Computed values

Formula, Symmetry, Case, measured, Functional, Remark, Result
Ti₃MoC₄, C2/m, -, -, r2SCAN+D3(BJ), -, N(E) within ~0.2 eV of EF 0.308 states/eV per atom
Sc3ZnAl3Si2, P-62m, "(10-10) surface, 5.8 Å film", -, PBEsol, doubtful, E_vac − EF 3.39 eV
ZnTiN₂ (zinc titanium nitride), I4̄2d, "neutral zinc vacancy, 40-atom cell, from the pure elements", -, MACE-MPA-0+D3(BJ) (machine-learned potential), -, E_f 3.82 eV
alpha-trizinc divanadate, -, "cobalt substitutional on zinc (site 1 of 2), 1 in 6", -, LDA, -, total magnetic moment per cell 3.001 Bohr magnetons; largest local magnetic moment (spin contribution) 2.477 Bohr magnetons
GdHg, -, "(110)-oriented film, about 13 Å thick", -, PBEsol, -, E_vac − EF 3.46 eV
PtAu2, P-3m1, "(10-11) surface, 11.6 Å film", -, r²SCAN, -, N(E) within ~0.2 eV of EF 0.436 states/eV per atom
Ba₆Pt₂PdAu, R3, "neutral palladium-on-platinum antisite (site 1 of 2), 30-atom cell, from the pure elements", -, r²SCAN, -, E_f 0.73 eV
Hf₂CuZn₆, P3̄m1, -, -, r²SCAN, -, a-axis lattice constant 5.350 Å; lattice constant c 5.581 Å
PdCuZnAl, P4mm, -, -, r2SCAN-L, -, N(E) within ~0.4 eV of EF 0.272 states/eV per atom
CsAuTe₂Se, C2/c, -, -, PBEsol, -, polycrystalline shear wave velocity 1.000 km/s; θD^el 102.5 K
(110) MgRuIrGe surface, F4̄3m, 6.4 Å film, -, PBEsol, -, E_surf 1.84 J/m^2
Hf₃ZrS₆Se₂, Pm, "neutral sulfur self-interstitial, 24-atom cell", -, r2SCAN+D3(BJ), -, maximum atomic displacement in the host lattice 1.008 Å
Y3Sb2S, P-3m1, -, -, r²SCAN, -, mean atomic volume 26.9 Å³/atom
MgZrO₃ (magnesium zirconium trioxide), R3̄, "(0001) facet, 9.4 Å film", -, PBEsol, -, E_surf 1.23 J/m^2
MoN (molybdenum mononitride), P31c, "zirconium substitutional on molybdenum (site 1 of 2), 1 in 16", -, MS0, doubtful: it includes the strain energy of another functional's geometry, substitutional energy -1.98 eV
(001) Ti₂MoGe₆ surface, C222, 13.4 Å film, -, rMS-RPBEl, doubtful: it includes the strain energy of another functional's geometry, E_surf 1.56 J/m^2
TiCoNi₂Si₂, P2₁/m, "neutral nickel vacancy (4-fold site), 24-atom cell, from the pure elements", -, r²SCAN, -, E_f 1.72 eV
Au5AgZn4, P4/mmm, "(110) surface, 8.6 Å film", -, N12, -, E_vac − EF 4.39 eV
cubic perovskite potassium tantalum oxide, -, "selenium substitutional on oxygen, 1 in 24", -, vdW-DF2, doubtful: it includes the strain energy of another functional's geometry, substitutional energy 5.82 eV
Mg4Pd3In, P4/mmm, "Tl substituting for In, 25% Tl", -, PBEsol, -, N(E) within ~0.4 eV of EF 0.334 states/eV per atom
WAl₅, P6₃22, "iron substitutional on tungsten, 1 in 6", -, SevenNet-l3i5 (machine-learned potential), -, substitutional energy 0.63 eV
Ge3O4, P42/mbc, -, -, r²SCAN, -, mass density 5.119 g/cm^3; mean nearest-neighbour distance 1.918 Å; a-axis lattice constant 8.040 Å; lattice constant c 5.658 Å; mean Ge–neighbor distance (3 nearest neighbors) 1.952 Å
Ca₂Zn₇Al, P4̄m2, "tantalum substitutional on calcium, 1 in 8", -, PBEsol, -, N(E) within ~0.4 eV of EF 0.424 states/eV per atom
Cd4HgS4Se, Imm2, "(010) surface, 6.3 Å film", -, r²SCAN, -, computed smallest valence-to-conduction band gap at the same k-point 1.624 eV
Pb₄O₇Br, P1, middle pair, -, SOGGA11, doubtful: it includes the strain energy of another functional's geometry, pair association energy (negative favors association) -0.057 eV
WMo3Se8, P-6m2, "Cl substituting for Se (site 2 of 4), 12.5% Cl", -, rev-vdW-DF2, "doubtful: the moment doesn't fit the electron count, so bands are partly filled on this k-mesh", total magnetic moment per cell 0.750 Bohr magnetons; largest local magnetic moment (spin contribution) 0.577 Bohr magnetons
BaAu2GaAl, I-4m2, "neutral Al-on-Ba antisite, 25-atom cell, from the pure elements", -, r²SCAN, -, E_f 2.90 eV
(100) α-dimagnesium tricarbide surface, -, 10.5 Å film, -, HSE06, -, mean nearest-neighbour distance 1.648 Å; film thickness (nucleus to nucleus) 9.763 Å; minimum interatomic distance 1.283 Å
SiC (carborundum), Cm, -, "SiC (phase not stated): formation enthalpy -65.3 kJ/mol, or -0.338 eV/atom (298 K)", WC, doubtful: it includes the strain energy of another functional's geometry, E_form 0.46 eV atom⁻¹
Zr₆AlAs₂, P6̄2m, -, -, HISS, -, N(E) within ~0.2 eV of EF 0.219 states/eV per atom
Sn₂PtSe₆, R3̄, "free-standing 2D crystal, 1 layer", -, HSEsol, -, conduction band minimum below the vacuum level 4.55 eV
CaMnRuGe2, I-4m2, "(100) surface, 6.0 Å film", -, r²SCAN, -, total magnetic moment per atom 0.67 μB per atom